Calculated properties

compound	system	method	remark	quadrupole coupling C_Q of ⁷¹Ga [MHz]
amorphous GaZnO_x (Ga/Zn = 1/1)	Ga atom (bonded to 5 O; 3.49 Å from the defect) at interstitial H (charge -1; as H on metal; nearest metals Zn at 1.6 Å, Zn at 2.2 Å, Zn at 2.4 Å, Zn at 2.8 Å and Ga at 2.8 Å)	HSE06 on r2SCAN geometries	such values missed their lab check; a learned potential made the glass; usually not the lowest form at this charge; includes a lasting rearrangement of the glass	14.4
amorphous InGaO_x (In/Ga = 1/5)	Ga atom (bonded to 5 O; 2.41 Å from the defect) at an O vacancy with two H 4.0 and 5.8 Å away (charge +2; as one H on metal and a hydroxyl; the missing O was bonded to 3 Ga; the metals nearest to the vacant site are Ga at 2.1 Å, Ga at 2.2 Å, Ga at 2.6 Å, Ga at 2.8 Å and Ga at 3.0 Å)	LAK on r2SCAN geometries	such values missed their lab check; a learned potential made the glass; includes a lasting rearrangement of the glass	-16.3